Computed values

Formula & Space group & Method & Result \\
\hline
Mo$_{2}$Se$_{2}$Te$_{4}$W & P-6m2 & HSE & calculated smallest valence-to-conduction band separation at the same k-point 0.90 eV; calculated electronic band gap E$_{g}$ with SOC included 0.69 eV; calculated direct gap E$_{g}$,dir with spin-orbit coupling included 0.69 eV \\
CoFeO$_{6}$Sr$_{2}$ & Cmmm & r²SCAN+U & formation energy -2.06 eV per atom \\
MnPdSc$_{2}$ & P4/mmm & r²SCAN & bulk modulus B$_{0}$ 84 GPa \\
SrBi2Mo4O16 & C2/c & r²SCAN & a-axis electron effective mass 1.2 m₀; electron m* (∥ b) 6.6 m₀ \\
Ba4Zn2Si21 & Ama2 & r²SCAN & formation energy -0.22 eV per atom \\
RbCoTiSe3 & P21/m & r²SCAN & energy above the hull (EAH) 2 meV/atom; cohesive energy 4.07 eV per atom; mass per unit volume 4.83 g/cm³ \\
K3Cu3Ta2Se8 & C2/c & r²SCAN+rVV10 & m*$_{h}$,b 0.89 m₀; hole effective mass along a direction 22° from [101] 13 m₀; hole effective mass along a direction 9° from [10−1] 20 m₀ \\
Br$_{6}$RbTl$_{5}$ & C2/m & r²SCAN+rVV10 & bulk modulus B$_{0}$ 21 GPa \\
AgSe$_{3}$Ta & Cmcm & r²SCAN & ρ × λ (worst axis) 759 ×10⁻¹⁶ Ω m² \\
BCaO$_{4}$Sc & Pnma & r²SCAN & mean Bader basin volume V$_{Bader}$ of Ca 11.5 Å³; mean Bader basin volume V$_{Bader}$ of Sc 8.6 Å³; mean Bader basin volume V$_{Bader}$ of B 1.6 Å³; mean Bader basin volume V$_{Bader}$ of O 14.8 Å³ \\
MgCr3(SO4)3(SeO4)3 & P1 & r²SCAN+U & elastic stiffness C24 -7.6 GPa; elastic stiffness C25 0.1 GPa; elastic stiffness C26 -3.7 GPa; elastic stiffness C34 -5.9 GPa; elastic stiffness C35 -4.8 GPa; elastic stiffness C36 -0.6 GPa \\
Co5RuAl6 & Cmmm & r²SCAN & mean Bader basin volume V$_{Bader}$ of Co 17.4 Å³; mean Bader basin volume V$_{Bader}$ of Ru 23.5 Å³; mean Bader basin volume V$_{Bader}$ of Al 5.0 Å³ \\